Computed values

Formula & Space group & System & measured & Method & Remark & Result \\
\hline
IrPt$_{8}$ & No. 139 & (0 0 1)-oriented surface, 7.8 Å slab & - & r²SCAN & - & density of states within about 0.2 eV of the Fermi energy 1.518 states/eV per atom \\
CeTiGe & P4/nmm & (100) surface, 10.0 Å film & - & PBEsol & - & work function 3.35 eV \\
post-perovskite magnesium metasilicate & - & Ir replacing Mg, 1 out of 6 & - & LAK & - & total spin moment m$_{s}$ of the cell 1 μB; largest on-site spin moment 0.769 μB \\
PdBiAs & P213 & (001) surface, 6.3 Å film & - & r²SCAN+SOC & doubtful: it includes the strain energy of another functional's geometry & surface formation energy 0.53 J m⁻² \\
HfTaGaC & No. 164 & (11$\bar{2}$0)-oriented surface, 7.9 Å slab & - & PBEsol & - & surface formation energy 2.71 J m⁻² \\
Rb$_{2}$IrClBr$_{5}$ & No. 107 & - & - & LDA & doubtful: the smearing may have much effect on the result & largest on-site spin moment 0.000 μB \\
zincblende iron mononitride & No. 216 & - & - & rSCAN & - & density of states within about 0.4 eV of the Fermi energy 0.610 states/eV per atom \\
YBiO$_{4}$ & No. 13 & - & - & r²SCAN & - & electron effective mass m* 0.39 m0 \\
delafossite silver indium oxide & No. 166 & Re replacing Ag, 1 out of 7 & - & r²SCAN & doubtful: differences from other cells or methods may come from unequal k-meshes, smearings or other settings & largest on-site spin moment 2.281 μB \\
EuLaI$_{4}$ & No. 15 & Te replacing I (site 2 of 2), 1 out of 16 & - & PBEsol & - & total spin moment m$_{s}$ of the cell 27.83 μB; largest on-site spin moment 6.943 μB \\
TaRh & No. 123 & (1 0 1)-oriented surface, 18.2 Å slab & - & r²SCAN & - & surface formation energy 2.43 J m⁻² \\
Cr$_{5}$B$_{6}$ & No. 65 & - & - & MGGAC & - & density of states within about 0.4 eV of the Fermi energy 0.602 states/eV per atom \\
LaPtSbO$_{6}$ & No. 149 & - & - & HSE06 & doubtful & electron effective mass m* 2.50 m0 \\
Ca$_{6}$SeS$_{5}$ & No. 12 & - & - & r²SCAN & - & ΔE$_{f}$ -2.43 eV per atom \\
MgSc$_{2}$Pd$_{4}$Sn & No. 166 & (11$\bar{2}$0)-oriented surface, 4.6 Å slab & - & HSE06 & - & work function 3.72 eV \\
Sn$_{5}$Ge$_{2}$Si$_{5}$ & No. 6 & - & - & optB88-vdW & - & density of states within about 0.4 eV of the Fermi energy 0.102 states/eV per atom \\
Sc$_{4}$InGeC$_{2}$ & No. 187 & neutral Ge self-interstitial, 32-atom cell, chemical potentials of the pure elements & - & PBEsol & - & E$_{form}$ 1.16 eV \\
TiTaNbRh & P4mm & (110) surface, 9.0 Å film & - & LDA & - & work function 4.51 eV \\
Rb$_{3}$MoSe$_{4}$ & No. 217 & - & - & PBEsol & - & average volume per atom 34.1 A^3/atom \\
BaPdS$_{2}$ & No. 63 & (1 1 0)-oriented surface, 17.0 Å slab & - & r²SCAN+rVV10 & - & electron affinity χ 2.91 eV \\
Ca$_{2}$Rh$_{4}$Sn$_{3}$Sb & No. 21 & Ga replacing Sn (4-fold site), 1 out of 9 & - & MACE-MPA-0 (machine-learned potential) & - & substitution energy -0.38 eV \\
calcium fluoride & No. 62 & neutral interstitial H, 24 atoms/cell & undoped CaF2 (Fm-3m): band gap 12.5 eV & HSE12s & - & calculated maximum gap around the Fermi energy 4.853 eV; calculated HOMO-LUMO energy gap ΔE$_{HL}$ 4.853 eV; total spin moment m$_{s}$ of the cell 1 μB; largest on-site spin moment 0.381 μB \\
potassium trifluorostannate(II) & No. 148 & (10$\bar{1}$1)-oriented surface, 21.4 Å slab & - & LDA & doubtful: it includes the strain energy of another functional's geometry & surface formation energy 0.45 J m⁻² \\
Ta2V3Ni & R-3m & neutral Ta vacancy, 24-atom cell, from the pure elements & - & r²SCAN & - & E$_{form}$ 4.43 eV \\
WMoAl10 & P312 & Sn substituting for Al (site 1 of 5), 1 in 30 & - & HSE06 & - & density of states within about 0.4 eV of the Fermi energy 0.157 states/eV per atom \\
AgBi2S3Cl & P21/m & (010) surface, 6.0 Å film & - & PBEsol & - & mean nearest-neighbour distance 2.533 angstrom; film thickness measured between the outermost atomic centers 6.382 angstrom; minimum nearest-neighbour distance 2.393 angstrom \\
La$_{8}$As$_{3}$PS$_{4}$ & No. 166 & N replacing S (site 2 of 2), 1 out of 8 & - & PET-OMAD-S (machine-learned potential) & - & substitution energy 2.12 eV \\
TiTe5 & Cmcm & sheet, 1 layer & - & rVV10 & - & work function 4.63 eV \\
Ag$_{2}$TaNbO$_{6}$ & No. 123 & - & - & r²SCAN & - & average volume per atom 12.4 A^3/atom \\
Ag$_{2}$CrGaF$_{8}$ & No. 65 & (0 1 0)-oriented surface, 3.8 Å slab & - & HSE06 & - & surface formation energy 0.08 J m⁻² \\
TiNb$_{2}$ & No. 63 & (0 0 1)-oriented surface, 4.7 Å slab & - & PBEsol & - & surface formation energy 2.08 J m⁻² \\
MoRh3Al2 & P4/mmm & (110) surface, 6.1 Å film & - & HSE06 & - & density of states within about 0.2 eV of the Fermi energy 0.437 states/eV per atom \\